| Compound | Space group | System | Method | Result | experiment |
|---|---|---|---|---|---|
| antiperovskite Ni3InN | - | - | r2SCAN | volumetric mass density 8.96 g cm⁻³; energy relative to the most stable decomposition products -37 meV/atom; cohesive energy per atom 4.37 eV per atom; DOS at the Fermi level 0.30 per eV per atom | - |
| LiZr3Pd2N | Fd-3m | - | r2SCAN | volumetric mass density 7.62 g cm⁻³; energy relative to the most stable decomposition products 22 meV/atom; cohesive energy per atom 5.46 eV per atom; DOS at the Fermi level 0.48 per eV per atom | - |
| Na2W2O7 | Cmce | - | r2SCAN | volumetric mass density 5.53 g cm⁻³; energy relative to the most stable decomposition products -3 meV/atom; cohesive energy per atom 5.79 eV per atom | - |
| Sr2Ca2PtSbTe3 | P63/mmc | - | r2SCAN | volumetric mass density 5.56 g cm⁻³; energy relative to the most stable decomposition products 45 meV/atom; cohesive energy per atom 4.18 eV per atom; DOS at the Fermi level 0.25 per eV per atom | - |
| Pr5Si4 | #191 | - | r2SCAN | volumetric mass density 5.77 g cm⁻³; energy relative to the most stable decomposition products 27 meV/atom; DOS at the Fermi level 0.70 per eV per atom | Pr5Si4 (P41212): density = 5.829 g/cm³ (X-ray) |
| Mg2MnNi2Cu | #63 | - | r2SCAN | volumetric mass density 5.65 g cm⁻³; energy relative to the most stable decomposition products 23 meV/atom; cohesive energy per atom 3.47 eV per atom; DOS at the Fermi level 0.37 per eV per atom | - |
| KSbTe2 | #166 | - | r2SCAN | volumetric mass density 4.82 g cm⁻³; energy relative to the most stable decomposition products -5 meV/atom; cohesive energy per atom 2.60 eV per atom | - |
| Cd4(SH)S3Cl | #11 | - | r2SCAN+rVV10 | volumetric mass density 4.30 g cm⁻³; energy relative to the most stable decomposition products 31 meV/atom; cohesive energy per atom 2.88 eV per atom | - |
| CsHf6Te2 | #64 | - | r2SCAN+rVV10 | volumetric mass density 10.56 g cm⁻³; cohesive energy per atom 5.55 eV per atom; DOS at the Fermi level 0.852 per eV per atom | - |
| LuOsAl | Pnma | - | r2SCAN | volumetric mass density 11.91 g cm⁻³; energy relative to the most stable decomposition products 63 meV/atom; cohesive energy per atom 5.83 eV per atom; DOS at the Fermi level 0.55 per eV per atom | - |
| NiPt6Al2 | Fmmm | - | r2SCAN | volumetric mass density 16.63 g cm⁻³; energy relative to the most stable decomposition products 4 meV/atom; cohesive energy per atom 5.75 eV per atom; DOS at the Fermi level 0.55 per eV per atom | - |
| PbCu11Zn6AlGe5Se24 | #1 | - | HSE06 | volumetric mass density 5.43 g cm⁻³; energy relative to the most stable decomposition products 55 meV/atom | - |
| Rh3Si | #62 | nonmagnetic calculation | r2SCAN | volumetric mass density 10.48 g cm⁻³; cohesive energy per atom 5.76 eV per atom; DOS at the Fermi level 0.527 per eV per atom | - |
| Ga24RhB7N32 | #1 | - | HSE06 | volumetric mass density 5.71 g cm⁻³ | - |
| Ba4Co3IO12 | #204 | - | r2SCAN+U | volumetric mass density 6.42 g cm⁻³; energy relative to the most stable decomposition products 54 meV/atom | - |
| SiC | P-3m1 | - | r2SCAN | volumetric mass density 3.17 g cm⁻³; cohesive energy per atom 6.34 eV per atom | SiC (4-layer polytype, P63mc): density = 3.2 g/cm³ (ceramic, sintered, mixed 4H/6H, powder with 1.69 wt% O); SiC (phase not stated): cohesive energy = 6.34 eV per atom (bulk 3D crystal) |
| KLaTi2Bi2O2 | P4/nmm | - | r2SCAN+rVV10 | volumetric mass density 6.85 g cm⁻³; energy relative to the most stable decomposition products 64 meV/atom; cohesive energy per atom 5.04 eV per atom; DOS at the Fermi level 0.09 per eV per atom | - |
| CoCu2In3 | #65 | - | r2SCAN | volumetric mass density 8.21 g cm⁻³; energy relative to the most stable decomposition products 40 meV/atom; cohesive energy per atom 3.31 eV per atom; DOS at the Fermi level 0.38 per eV per atom | - |
| Li4Al3Sb2Te2I3 | #119 | - | r2SCAN+rVV10 | volumetric mass density 3.87 g cm⁻³; energy relative to the most stable decomposition products 11 meV/atom; cohesive energy per atom 3.21 eV per atom | - |
| SmThGe2 | Amm2 | - | r2SCAN | volumetric mass density 8.72 g cm⁻³; energy relative to the most stable decomposition products 79 meV/atom; DOS at the Fermi level 0.49 per eV per atom | - |
| bismuth thiophosphate | #73 | - | r2SCAN+rVV10 | volumetric mass density 4.27 g cm⁻³; energy relative to the most stable decomposition products -29 meV/atom; cohesive energy per atom 3.45 eV per atom | density = 4.18 g/cm³ (single crystal, directly measured density) |
| Li6Ga5N7 | #160 | - | r2SCAN | volumetric mass density 4.59 g cm⁻³; energy relative to the most stable decomposition products 66 meV/atom; cohesive energy per atom 3.77 eV per atom | - |
| Ba7LaTa15TcO48 | #143 | - | r2SCAN | volumetric mass density 7.02 g cm⁻³; energy relative to the most stable decomposition products 30 meV/atom; cohesive energy per atom 7.10 eV per atom | - |
| Ca6Bi2S9 | #15 | - | r2SCAN+rVV10 | volumetric mass density 3.80 g cm⁻³; energy relative to the most stable decomposition products 41 meV/atom; cohesive energy per atom 4.56 eV per atom | - |